Y10RuGa3 intermetallic (#194) by r2SCAN meta-GGA => n(Y 4d) per atom summed over filled states 2.0, centroid of the occupied Y 4d PDOS (E_F = 0) -1.36 eV, n(Ru 4d) per atom summed over filled states 7.5, centroid of the occupied Ru 4d PDOS (E_F = 0) -2.28 eV, n(Ga 4s) per atom summed over filled states 1.2, centroid of the occupied Ga 4s PDOS (E_F = 0) -6.18 eV
Ni15Ge4Si (P4/mmm) by r2SCAN meta-GGA => n(Ni 3d) per atom summed over filled states 8.9, centroid of the occupied Ni 3d PDOS (E_F = 0) -2.04 eV, n(Ge 4s) per atom summed over filled states 1.5, centroid of the occupied Ge 4s PDOS (E_F = 0) -9.83 eV, n(Ge 4p) per atom summed over filled states 3.0, centroid of the occupied Ge 4p PDOS (E_F = 0) -5.00 eV
KAuO2 (potassium gold oxide) (#47) by r2SCAN meta-GGA => n(K 3p) per atom summed over filled states 6.0, barycentre of the filled part of the K 3p band referenced to the valence band edge E_v -12.80 eV, n(Au 5d) per atom summed over filled states 8.8, barycentre of the filled part of the Au 5d band referenced to the valence band edge E_v -4.22 eV, n(O 2p) per atom summed over filled states 5.0, barycentre of the filled part of the O 2p band referenced to the valence band edge E_v -2.99 eV
Li2AgNiCl6 (P1) by r2SCAN+U => n(Ag 4d) per atom summed over filled states 9.5, barycentre of the filled part of the Ag 4d band referenced to the valence band edge E_v -2.98 eV, n(Ni 3d) per atom summed over filled states 8.3, barycentre of the filled part of the Ni 3d band referenced to the valence band edge E_v -3.33 eV, n(Cl 3p) per atom summed over filled states 5.6, barycentre of the filled part of the Cl 3p band referenced to the valence band edge E_v -2.05 eV
TaMnPt14 intermetallic (#123) by r2SCAN meta-GGA => n(Ta 5d) per atom summed over filled states 3.7, centroid of the occupied Ta 5d PDOS (E_F = 0) -4.00 eV, n(Mn 3d) per atom summed over filled states 5.5, centroid of the occupied Mn 3d PDOS (E_F = 0) -2.90 eV, n(Pt 5d) per atom summed over filled states 8.9, centroid of the occupied Pt 5d PDOS (E_F = 0) -3.47 eV
La5Ir2Ag intermetallic (#140) by r2SCAN meta-GGA => n(La 5d) per atom summed over filled states 2.2, centroid of the occupied La 5d PDOS (E_F = 0) -1.98 eV, n(La 4f) per atom summed over filled states 0.2, centroid of the occupied La 4f PDOS (E_F = 0) -1.89 eV, n(Ir 5d) per atom summed over filled states 7.9, centroid of the occupied Ir 5d PDOS (E_F = 0) -2.73 eV
C6H6Cl2N4O2 (P-1) by r2SCAN+rVV10 => n(C 2p) per atom summed over filled states 2.2, barycentre of the filled part of the C 2p band referenced to the valence band edge E_v -5.46 eV, n(H 1s) per atom summed over filled states 0.6, barycentre of the filled part of the H 1s band referenced to the valence band edge E_v -5.08 eV, n(O 2p) per atom summed over filled states 4.4, barycentre of the filled part of the O 2p band referenced to the valence band edge E_v -3.41 eV
C14H12N2O3 (Cc) by r2SCAN+rVV10 => n(N 2p) per atom summed over filled states 3.2, barycentre of the filled part of the N 2p band referenced to the valence band edge E_v -4.14 eV